Simulation summary

We ran DFT (PBEsol) on orthorhombic YSc6Se7S in Pmm2, no. 25 (dopants on mutually distant sites) and found that its DOS within ~0.4 eV of E_F is 0.434 states/eV per atom and its defect pairing energy (negative when pairing is favourable) is 0.228 eV. We ran DFT (r2SCAN) on cubic V6PdAl in Pm-3, no. 200 and found that its DOS within ~0.4 eV of E_F is 1.263 states/eV per atom. We ran HSEsol on a neutral Al vacancy defect (VAl) (site 8 of 9) in monoclinic Pt4NiCuAl9 in Cm, no. 8 (45-site supercell) and found that its DOS within ~0.4 eV of E_F is 0.346 states/eV per atom. When neutral Pd on the Zn site (PdZn) in cubic PdCuZn2 in Fm-3m, no. 225 (32-site supercell) is calculated with r2SCAN+rVV10+SOC, the DOS within ~0.4 eV of E_F is 0.321 states/eV per atom.